{"formula": "tetragonal Mg2Ru2Sn", "sg": "#127", "case": "(100) slab, 9.9 Å thin film", "xc": "GGA-PBEsol", "surface energy per unit area [J/m2]": 1.65}
{"formula": "orthorhombic Ti2NbCo4Ge4", "sg": "#71", "xc": "GGA-PBEsol", "formation energy [eV atom⁻¹]": -0.52}
{"formula": "cubic IrSn2", "sg": "#225", "case": "In_Ir defect, substituted fraction x = 1/8", "xc": "HSE06 hybrid DFT", "D(E) averaged from about 0.4 eV below to about 0.4 eV above EF [states/eV per atom]": 0.279}
{"formula": "ZrTa5C6", "sg": "Cmmm", "case": "(010) surface, 20.1 Å film", "xc": "GGA-PBEsol", "surface energy per unit area [J/m2]": 1.84}